When a (1 0 0)-oriented ZrTi5N6 surface (C2/m) (19.2 Å film) is calculated with GGA-PBEsol, the electron work function is 3.04 eV.